Relaxed structures from a DFT study of an As vacancy near the interface of Al2O3 on In-terminated InAs(001)

They can include metastable forms and reference structures, such as a clean host or a free molecule. Learned potentials proposed many of the starting structures, and made any amorphous part.

A periodic cell (Al62As39H2In48O104, charge +2, net moment 1 μB), relaxed in HSE06:
255
Lattice="12.2171 0 0 0 12.2171 0 -0.1269 -0.2775 28.9809" pbc="T T T"
In 3.299 5.456 0.001
O 10.138 9.99 0.029
In 2.694 0.152 0.299
In 8.944 6.122 0.535
In 6.31 8.727 0.458
In 11.94 9.004 0.458
In 6.166 2.99 0.573
In 9.234 11.808 0.602
As 1.409 4.18 1.444
As 4.465 7.308 1.644
As 4.42 1.471 1.835
As 1.46 10.552 1.763
As 10.742 1.321 1.861
As 7.416 10.574 1.975
As 7.552 4.559 2.118
As 10.643 7.382 2.061
In 0.1 5.784 3.211
In 3.01 8.946 3.18
In 9.176 2.896 3.297
In 2.905 3.007 3.295
In 9.053 9 3.358
In 0.022 12.059 3.384
In 5.891 12.125 3.39
In 5.92 6.029 3.475
As 7.551 1.427 4.841
As 1.511 7.421 4.784
As 4.46 10.471 4.847
As 1.538 1.357 4.898
As 4.424 4.437 4.936
As 10.68 4.395 4.872
As 7.533 7.526 4.936
As 10.674 10.51 4.873
In 8.823 11.792 6.155
In 0.204 3.094 6.263
In 5.992 2.897 6.409
In 9.127 5.978 6.353
In -0.026 8.921 6.359
In 6.015 9.032 6.436
In 3.018 12.011 6.417
In 2.986 6.018 6.458
As 4.499 1.364 7.938
As 7.563 4.458 7.872
As 10.614 7.473 7.918
As 1.424 10.533 7.885
As 1.478 4.473 8.038
As 4.532 7.514 7.983
As 7.524 10.552 8.026
In 12.101 12.12 9.354
In 6 -0.088 9.531
In 2.999 2.881 9.503
In 6.05 5.966 9.506
In 12.071 5.958 9.501
In 9.104 8.986 9.482
In 3.016 9.102 9.451
In 8.828 3.188 9.745
As 1.507 7.484 10.847
As 10.624 10.588 10.915
As 1.393 1.381 10.965
As 4.543 4.381 11.002
As 7.587 7.476 11.027
As 4.481 10.612 11.047
As 7.527 1.415 11.091
As 10.622 4.424 11.13
In 0.048 9.04 12.339
In 2.967 5.959 12.411
In 6.027 9.02 12.524
In 9.138 12.082 12.514
In 2.948 -0.04 12.577
In 12.121 2.788 12.633
In 5.988 2.929 12.7
In 9.098 6.027 12.68
As 4.381 7.521 13.915
As 10.855 7.55 13.891
As 7.489 10.678 13.944
As 1.448 4.447 13.975
As 1.408 10.578 13.988
As 10.648 1.227 14.216
As 4.43 1.407 14.234
As 7.46 4.545 14.213
In 9.194 9.161 15.177
In 8.759 2.598 15.399
In 0.012 5.971 15.529
In 3.168 3.311 15.569
H 8.235 7.702 15.555
In 2.935 9.15 15.553
In 5.712 6.027 15.654
In 5.875 11.898 15.735
In 12.003 11.667 15.756
O 7.183 1.343 16.012
O 4.748 10.094 16.106
O 10.983 9.909 16.268
O 4.001 5.036 16.516
O 10.867 5.148 16.707
O 6.415 7.567 16.899
O 1.39 6.73 16.978
O 3.796 7.712 17.11
O 1.175 0.069 17.229
Al 5.183 8.774 17.205
O 8.319 9.803 17.276
O 2.373 2.612 17.356
O 8.922 2.664 17.429
O 1.734 9.625 17.474
Al 3.029 6.129 17.61
O 9.723 7.72 17.583
Al 7.947 8.077 17.632
Al 9.782 5.942 17.737
Al 7.249 1.359 17.786
O 11.445 1.765 17.781
O 8.145 5.321 17.81
O 5.999 0.073 17.93
Al 0.912 1.677 17.947
Al 10.711 9.194 17.857
Al 1.31 8.076 18.135
O 8.648 0.459 18.444
Al 1.847 11.14 18.392
Al 8.664 10.956 18.542
Al 8.2 3.776 18.583
O 5.718 9.625 18.602
Al 9.975 1.749 18.716
O 6.71 2.787 18.745
O 10.423 10.666 18.807
O 11.979 8.456 18.913
O 3.422 11.458 18.909
Al 2.917 3.136 18.983
O 2.602 4.875 18.957
Al 5.096 11.231 18.994
O 2.443 7.353 19.278
O 7.556 7.698 19.336
O 5.522 5.128 19.446
O 10.015 5.886 19.48
O 1.575 2.129 19.603
O 9.192 3.033 19.862
Al 6.365 6.507 19.931
O 0.776 11.53 19.877
O 8.027 10.218 19.958
O 4.217 2.645 20.097
Al 5.786 3.541 20.064
Al 6.557 9.166 20.211
Al 11.184 11.514 20.16
O 10.608 0.94 20.306
O 0.229 6.192 20.332
Al 1.932 5.687 20.428
O 5.257 7.831 20.353
O 11.533 3.403 20.455
Al 11.129 5.049 20.536
Al 3.55 7.916 20.543
Al 11.627 7.827 20.574
Al 9.062 6.622 20.837
O 5.533 10.787 20.761
Al 0.802 2.796 21.046
O 9.885 8.168 20.954
O 2.965 9.42 21.236
O 7.464 6.083 21.265
Al 1.532 -0.06 21.411
Al 10.085 2.398 21.362
Al 8.917 9.741 21.434
O 3.083 6.514 21.494
O 10.596 10.54 21.529
O 3.287 0.089 21.617
Al 4.221 1.648 21.649
O 6.687 3.589 21.59
O 1.696 4.228 21.573
O 5.919 1.092 21.66
O 10.121 5.545 21.874
O 7.345 8.817 21.94
Al 4.076 10.658 21.922
O 0.291 8.28 21.973
O 0.827 1.395 22.103
Al 6.589 11.747 22.244
O 8.265 11.177 22.342
O 8.764 1.686 22.353
Al 1.653 9.339 22.514
O 0.839 10.934 22.459
Al 7.068 2.179 22.61
Al 7.084 5.155 22.73
O 3.838 2.702 22.946
O 10.997 2.969 22.903
O 5.277 5.178 22.998
Al 4.027 6.413 22.957
Al 11.418 10.769 23.097
O 4.822 7.92 23.16
O 5.353 10.94 23.165
Al 8.975 0.207 23.437
Al 1.489 4.581 23.353
O 0.123 5.62 23.422
Al 6.531 8.161 23.387
O 10.848 0.217 23.508
O 8.472 4.362 23.522
Al 12.067 1.695 23.639
Al 10.435 4.991 23.589
O 3.011 10.401 23.601
O 7.152 0.59 23.791
Al 0.015 7.44 23.795
O 1.782 8.235 23.848
Al 4.797 3.742 23.914
O 2.838 5.572 24.034
O 7.225 6.631 23.986
O 6.355 2.869 24.194
O 11.495 9.382 24.181
O 1.072 3.136 24.266
O 10.474 6.75 24.301
Al 4.263 11.316 24.443
O 8.933 11.346 24.941
O 6.575 9.092 24.97
O 4.505 0.683 25.068
Al 8.337 3.638 25.118
Al 2.678 9.179 25.062
O 0.631 0.899 25.237
Al 6.496 1.291 25.335
O 10.078 4.146 25.327
O 4.506 4.532 25.548
Al 7.497 10.473 25.537
Al 3.404 5.956 25.709
O 0.373 7.522 25.697
Al 7.335 6.418 25.773
O 3.582 7.752 25.767
O 4.217 10.159 25.779
O 8.179 2.022 25.904
Al 1.324 2.456 25.861
Al 11.998 9.276 25.895
Al 10.477 6.907 26.029
O 1.445 10.15 26.014
O 7.267 4.639 26.165
Al 5.214 8.442 26.164
O 6.466 11.741 26.232
O 11.395 10.92 26.429
Al 0.689 11.779 26.406
O 8.773 7.112 26.504
Al 9.714 11.189 26.524
Al 4.111 1.392 26.631
O 5.87 6.889 26.572
O 5.65 2.253 26.722
O 2.764 2.364 26.742
Al 10.921 4.031 26.844
Al 5.675 4.053 26.761
O 8.456 9.967 26.925
O 0.205 3.135 27.014
O 10.762 8.436 26.967
O 2.311 5.659 27.067
O 11.412 5.71 27.068
Al 5.12 10.984 27.101
Al 0.766 6.596 27.169
Al 8.738 1.795 27.6
O 9.505 0.211 27.703
O 5.51 9.407 27.722
O 4.058 -0.028 27.753
Al 9.114 8.564 27.754
O 10.091 2.888 27.922
O 0.961 0.347 28.001
H 9.112 4.997 28.078
O 5.029 4.263 28.4
O 0.973 7.543 28.571
In 11.958 2.042 28.771
O 7.582 1.623 28.863
O 8.035 7.73 28.945

A periodic cell (Al62As39H2In48O104, charge -1), relaxed in HSE06:
255
Lattice="12.2171 0 0 0 12.2171 0 -0.1269 -0.2775 28.9809" pbc="T T T"
In 3.306 5.455 0.031
O 10.188 9.921 0.008
In 2.701 0.162 0.338
In 6.339 8.775 0.529
In 8.975 6.121 0.625
In 11.968 8.937 0.607
In 6.168 3.029 0.687
In 9.359 11.745 0.677
As 1.418 4.179 1.476
As 4.493 7.309 1.658
As 1.469 10.561 1.804
As 10.767 1.328 1.925
As 4.45 1.449 1.899
As 7.466 10.594 2.017
As 7.613 4.548 2.205
As 10.643 7.347 2.2
In 3.027 8.947 3.212
In 2.885 2.97 3.348
In 0.062 5.679 3.37
In 9.186 2.871 3.499
In 5.944 6.027 3.515
In 9.071 9.036 3.489
In 0.043 12.043 3.49
In 6.001 12.16 3.512
As 1.526 7.406 4.788
As 4.494 10.467 4.85
As 4.434 4.428 4.943
As 1.489 1.43 4.965
As 7.544 7.506 4.992
As 10.612 10.58 4.956
As 7.691 1.311 5.054
As 10.802 4.218 5.1
In 12.187 8.961 6.305
In 6.014 2.853 6.391
In 9.193 5.933 6.355
In 2.992 12.022 6.368
In 2.983 6.004 6.474
In 6.023 9.042 6.471
In -0.005 2.633 6.849
In 9.315 12.105 6.816
As 4.457 1.383 7.94
As 7.51 4.503 7.862
As 10.601 7.522 7.912
As 1.334 10.623 7.856
As 1.484 4.491 7.997
As 4.474 7.561 7.983
As 7.494 10.554 7.995
In 11.725 0.3 8.662
In 12.092 5.978 9.431
In 2.928 9.179 9.415
In 2.921 2.899 9.515
In 5.997 6.014 9.497
In 9.08 9.071 9.48
In 5.978 12.105 9.474
In 8.761 3.222 9.725
As 10.696 10.778 10.706
As 1.242 1.297 10.796
As 1.459 7.535 10.841
As 4.512 4.397 11.001
As 7.579 7.499 11.014
As 4.434 10.644 11.033
As 7.489 1.418 11.074
As 10.61 4.439 11.082
In -0.03 9.17 12.22
In 2.917 5.982 12.373
In 9.162 12.069 12.416
In 2.858 0.032 12.467
In 12.134 2.765 12.525
In 6.001 9.05 12.468
In 9.092 6.034 12.626
In 5.969 2.946 12.672
As 10.85 7.598 13.818
As 1.407 4.45 13.948
As 4.361 7.534 13.879
As 1.4 10.599 13.942
As 7.494 10.688 13.9
As 10.637 1.237 14.174
As 4.392 1.404 14.191
As 7.462 4.551 14.201
In 9.207 9.182 15.134
In 8.757 2.591 15.372
In 3.144 3.311 15.523
In -0.013 6.011 15.485
In 2.935 9.173 15.483
In 5.69 6.034 15.59
H 8.275 7.727 15.642
In 12.006 11.675 15.69
In 5.871 11.906 15.682
O 7.177 1.348 16.007
O 4.73 10.106 16.104
O 10.981 9.923 16.261
O 3.991 5.03 16.49
O 10.866 5.202 16.707
O 6.383 7.567 16.869
O 1.379 6.719 16.98
O 3.761 7.714 17.119
O 1.147 0.083 17.224
Al 5.153 8.771 17.188
O 2.38 2.619 17.348
O 8.286 9.832 17.25
O 8.928 2.662 17.42
O 1.739 9.639 17.465
Al 3.02 6.113 17.57
O 9.724 7.747 17.619
Al 7.939 8.096 17.562
Al 7.254 1.352 17.773
O 11.461 1.833 17.816
Al 9.792 5.973 17.761
Al 10.735 9.2 17.843
O 6.007 0.069 17.926
Al 0.922 1.692 17.945
O 8.163 5.334 17.864
Al 1.343 8.082 18.117
O 8.659 0.461 18.441
Al 1.843 11.156 18.369
Al 8.661 10.955 18.525
Al 8.219 3.768 18.58
O 5.673 9.619 18.597
Al 9.981 1.755 18.715
O 6.73 2.779 18.746
O 10.421 10.66 18.803
O 12 8.453 18.895
O 3.412 11.495 18.898
Al 2.937 3.14 18.965
O 2.618 4.879 18.953
Al 5.085 11.236 18.976
O 2.433 7.358 19.303
O 7.529 7.729 19.279
O 5.533 5.122 19.446
O 10.058 5.899 19.502
O 1.6 2.139 19.611
O 9.221 3.043 19.866
Al 6.395 6.506 19.89
O 8.024 10.225 19.948
O 0.776 11.54 19.869
O 4.237 2.639 20.081
Al 5.803 3.537 20.055
Al 6.557 9.158 20.176
Al 11.184 11.511 20.151
O 10.61 0.934 20.307
O 0.249 6.176 20.341
Al 1.957 5.698 20.428
O 5.273 7.814 20.359
O 11.56 3.387 20.512
Al 11.636 7.815 20.543
Al 3.567 7.91 20.543
Al 11.158 5.034 20.55
O 5.533 10.791 20.749
Al 9.101 6.593 20.874
O 9.892 8.154 20.958
Al 0.854 2.808 21.066
O 7.488 6.066 21.232
O 2.982 9.421 21.22
Al 1.533 -0.048 21.401
Al 10.104 2.388 21.375
Al 8.919 9.73 21.417
O 3.112 6.508 21.501
O 10.597 10.535 21.516
O 3.29 0.093 21.603
Al 4.237 1.642 21.633
O 6.708 3.572 21.578
O 1.733 4.242 21.596
O 5.932 1.08 21.657
O 10.142 5.508 21.892
O 0.292 8.295 21.932
O 7.352 8.805 21.92
Al 4.078 10.661 21.915
O 0.832 1.403 22.116
Al 6.598 11.73 22.237
O 8.776 1.663 22.35
O 8.273 11.156 22.345
O 0.841 10.939 22.439
Al 1.649 9.34 22.473
Al 7.083 2.164 22.611
Al 7.098 5.129 22.704
O 3.845 2.697 22.922
O 10.985 2.972 22.953
O 5.298 5.151 23.006
Al 4.052 6.396 22.967
Al 11.422 10.761 23.084
O 4.837 7.906 23.175
O 5.361 10.92 23.156
Al 8.98 0.183 23.45
Al 1.552 4.601 23.395
O 0.166 5.62 23.437
Al 6.546 8.146 23.367
O 10.85 0.206 23.503
O 8.466 4.326 23.525
Al 10.472 4.947 23.604
O 3.011 10.41 23.584
Al 12.074 1.698 23.663
O 7.163 0.563 23.785
Al 0.038 7.439 23.817
O 1.785 8.242 23.798
Al 4.803 3.71 23.923
O 7.25 6.611 23.934
O 2.906 5.588 24.083
O 6.358 2.829 24.181
O 11.496 9.378 24.164
O 1.103 3.141 24.28
O 10.491 6.722 24.292
Al 4.27 11.301 24.437
O 4.496 0.669 25.044
O 6.582 9.052 24.965
O 8.932 11.317 24.958
Al 8.343 3.614 25.13
Al 2.617 9.193 25.05
O 0.592 0.919 25.256
Al 6.504 1.259 25.333
O 10.074 4.15 25.348
Al 7.497 10.436 25.547
O 4.501 4.419 25.561
Al 7.255 6.359 25.716
O 0.435 7.573 25.684
Al 3.597 5.999 25.775
O 3.499 7.816 25.782
O 4.221 10.158 25.77
O 8.195 1.994 25.899
Al 1.327 2.461 25.887
Al 11.965 9.271 25.896
Al 10.387 6.858 26.015
O 1.415 10.187 25.985
Al 5.153 8.45 26.106
O 7.239 4.601 26.161
O 6.456 11.704 26.216
O 5.639 6.761 26.309
O 11.37 10.914 26.447
Al 0.659 11.792 26.432
O 8.672 7.064 26.469
Al 4.114 1.334 26.634
Al 9.688 11.169 26.565
O 5.655 2.18 26.708
O 2.766 2.301 26.755
Al 5.668 3.956 26.781
Al 10.935 4.034 26.867
O 10.681 8.406 26.859
O 8.43 9.944 26.949
O 0.229 3.16 27.041
O 11.439 5.722 27.008
O 2.394 5.698 27.074
Al 0.809 6.611 27.13
Al 5.13 10.938 27.114
Al 8.738 1.79 27.624
O 9.455 0.18 27.745
O 5.534 9.334 27.685
O 4.066 -0.079 27.76
Al 9.105 8.538 27.762
O 10.111 2.866 27.913
O 0.959 0.35 28.017
H 9.23 5.065 28.134
O 5.04 4.237 28.407
O 0.936 7.556 28.541
O 7.54 1.727 28.832
In 11.99 2.073 28.842
O 8.014 7.692 28.923

A periodic cell (Al62As39H2In48O104, net moment 1 μB), relaxed in HSE06:
255
Lattice="12.2171 0 0 0 12.2171 0 -0.1269 -0.2775 28.9809" pbc="T T T"
In 3.291 5.451 0.037
O 10.193 9.932 0.022
In 2.698 0.163 0.327
In 6.34 8.742 0.495
In 8.975 6.128 0.614
In 11.965 8.944 0.6
In 6.155 3.019 0.658
In 9.332 11.747 0.66
As 1.396 4.171 1.477
As 4.487 7.305 1.654
As 1.48 10.553 1.799
As 10.759 1.318 1.913
As 4.419 1.463 1.891
As 7.453 10.573 2.001
As 7.588 4.557 2.178
As 10.645 7.345 2.202
In 3.026 8.933 3.211
In 9.178 2.89 3.434
In 2.859 2.977 3.359
In 0.064 5.677 3.371
In 5.93 6.025 3.51
In 9.056 9.028 3.472
In 0.048 12.04 3.46
In 5.958 12.137 3.452
As 1.519 7.403 4.801
As 4.497 10.455 4.848
As 7.62 1.359 4.949
As 4.42 4.427 4.944
As 10.642 10.56 4.94
As 1.481 1.395 4.978
As 7.547 7.494 4.986
As 10.773 4.2 5.083
In -0.024 8.948 6.334
In 6.002 2.866 6.39
In 9.185 5.921 6.353
In 3.014 12.006 6.372
In 2.952 5.969 6.482
In 6.046 9.043 6.465
In 9.213 12.122 6.585
In 12.123 2.549 6.799
As 4.473 1.374 7.938
As 7.522 4.488 7.861
As 10.612 7.495 7.913
As 1.393 10.582 7.87
As 1.421 4.409 7.978
As 4.494 7.532 7.966
As 7.543 10.588 7.985
In 11.963 0.243 8.913
In 12.099 5.949 9.44
In 2.98 9.139 9.422
In 2.964 2.923 9.496
In 6.026 6.012 9.492
In 9.103 9.059 9.457
In 6.003 12.116 9.48
In 8.78 3.214 9.723
As 10.692 10.766 10.718
As 1.479 7.513 10.827
As 1.332 1.358 10.874
As 4.534 4.41 10.997
As 7.599 7.509 11.004
As 4.467 10.632 11.026
As 7.502 1.424 11.077
As 10.61 4.437 11.093
In 0.002 9.152 12.215
In 2.938 5.985 12.381
In 9.165 12.084 12.428
In 2.907 -0.007 12.501
In 6.024 9.046 12.481
In 12.122 2.787 12.563
In 9.099 6.044 12.636
In 5.979 2.949 12.676
As 10.857 7.612 13.814
As 4.379 7.536 13.884
As 1.403 10.59 13.947
As 7.508 10.694 13.904
As 1.423 4.46 13.951
As 10.643 1.234 14.184
As 4.407 1.411 14.199
As 7.467 4.557 14.2
In 9.205 9.179 15.149
In 8.758 2.596 15.376
In 3.151 3.318 15.534
In -0.004 6.021 15.48
In 2.939 9.163 15.499
In 5.7 6.036 15.609
H 8.268 7.721 15.612
In 12.008 11.67 15.706
In 5.877 11.906 15.693
O 7.178 1.35 16.005
O 4.741 10.106 16.098
O 10.984 9.92 16.266
O 3.994 5.039 16.495
O 10.859 5.207 16.679
O 6.396 7.57 16.88
O 1.38 6.729 16.973
O 3.773 7.72 17.104
O 1.156 0.078 17.22
Al 5.166 8.777 17.19
O 2.378 2.618 17.344
O 8.287 9.829 17.255
O 8.925 2.667 17.418
O 1.737 9.637 17.463
Al 3.022 6.125 17.581
O 9.722 7.747 17.609
Al 7.94 8.097 17.589
Al 9.786 5.969 17.743
Al 7.249 1.356 17.774
O 11.454 1.81 17.795
O 8.156 5.331 17.839
O 6.002 0.071 17.923
Al 0.917 1.688 17.934
Al 10.733 9.201 17.851
Al 1.332 8.084 18.12
O 8.653 0.462 18.437
Al 1.843 11.152 18.374
Al 8.659 10.957 18.529
Al 8.209 3.773 18.576
O 5.689 9.622 18.597
Al 9.977 1.755 18.709
O 6.719 2.783 18.742
O 10.418 10.663 18.805
O 2.61 4.876 18.947
O 11.998 8.459 18.906
O 3.414 11.482 18.901
Al 2.929 3.137 18.967
Al 5.088 11.236 18.981
O 2.443 7.354 19.283
O 7.542 7.717 19.303
O 5.529 5.125 19.445
O 10.042 5.895 19.485
O 1.589 2.13 19.596
O 9.203 3.037 19.86
Al 6.382 6.507 19.906
O 0.774 11.532 19.869
O 8.024 10.223 19.952
O 4.225 2.643 20.09
Al 5.795 3.539 20.058
Al 6.556 9.162 20.191
Al 11.182 11.512 20.154
O 10.607 0.936 20.3
O 0.242 6.184 20.335
Al 1.946 5.689 20.422
O 5.265 7.821 20.351
O 11.545 3.394 20.471
Al 11.145 5.041 20.54
Al 3.559 7.91 20.541
Al 11.636 7.822 20.56
Al 9.083 6.607 20.849
O 5.532 10.79 20.752
Al 0.823 2.793 21.042
O 9.892 8.16 20.955
O 7.477 6.076 21.247
O 2.973 9.418 21.227
Al 1.534 -0.061 21.402
Al 10.09 2.39 21.363
Al 8.917 9.734 21.424
O 3.095 6.508 21.494
O 10.598 10.535 21.522
O 3.289 0.09 21.611
Al 4.227 1.646 21.645
O 6.698 3.582 21.582
O 1.712 4.225 21.573
O 5.924 1.086 21.658
O 10.129 5.522 21.877
O 7.348 8.809 21.93
Al 4.078 10.656 21.918
O 0.298 8.282 21.957
O 0.827 1.393 22.1
Al 6.594 11.738 22.242
O 8.768 1.672 22.349
O 8.269 11.166 22.344
O 0.844 10.932 22.448
Al 1.658 9.335 22.502
Al 7.074 2.172 22.608
Al 7.091 5.146 22.72
O 3.844 2.702 22.939
O 10.99 2.963 22.916
O 5.284 5.166 22.997
Al 4.034 6.404 22.962
Al 11.423 10.76 23.09
O 4.83 7.911 23.155
O 5.358 10.925 23.159
Al 8.976 0.193 23.447
Al 1.506 4.573 23.358
O 0.139 5.612 23.417
Al 6.537 8.154 23.382
O 10.848 0.206 23.502
O 8.471 4.348 23.523
Al 12.069 1.689 23.644
Al 10.445 4.966 23.593
O 3.015 10.394 23.593
O 7.154 0.577 23.786
Al 0.031 7.432 23.803
O 1.797 8.224 23.825
Al 4.803 3.732 23.922
O 2.853 5.563 24.044
O 7.233 6.62 23.97
O 6.36 2.855 24.182
O 11.509 9.374 24.17
O 1.075 3.128 24.267
O 10.486 6.733 24.289
Al 4.272 11.293 24.445
O 6.578 9.078 24.967
O 8.931 11.333 24.956
O 4.497 0.664 25.053
Al 8.336 3.619 25.122
Al 2.663 9.168 25.062
O 0.615 0.896 25.239
Al 6.499 1.275 25.334
O 10.076 4.135 25.331
O 4.511 4.51 25.554
Al 7.499 10.452 25.553
Al 3.427 5.949 25.729
O 0.412 7.533 25.689
Al 7.316 6.389 25.762
O 3.569 7.751 25.766
O 4.217 10.142 25.781
O 8.185 1.999 25.898
Al 1.314 2.449 25.871
Al 11.99 9.268 25.896
Al 10.445 6.881 26.016
O 1.438 10.154 26
O 7.259 4.615 26.165
Al 5.205 8.433 26.163
O 6.458 11.72 26.225
O 11.387 10.917 26.43
Al 0.682 11.778 26.419
O 5.83 6.855 26.522
O 8.748 7.078 26.493
Al 4.108 1.368 26.623
Al 9.706 11.176 26.551
O 5.641 2.23 26.69
O 2.768 2.349 26.722
Al 5.671 4.019 26.779
Al 10.918 4.02 26.856
O 10.732 8.42 26.898
O 8.453 9.945 26.941
O 0.205 3.131 27.027
O 11.419 5.704 27.034
O 2.32 5.661 27.077
Al 5.119 10.966 27.112
Al 0.767 6.596 27.163
Al 8.724 1.784 27.617
O 9.467 0.184 27.737
O 5.522 9.385 27.72
O 4.055 -0.045 27.75
Al 9.129 8.539 27.759
O 10.09 2.865 27.916
O 0.969 0.348 28.003
H 9.204 5.035 28.144
O 5.02 4.243 28.409
O 0.941 7.536 28.57
O 7.527 1.689 28.832
In 11.965 2.051 28.817
O 8.046 7.709 28.941
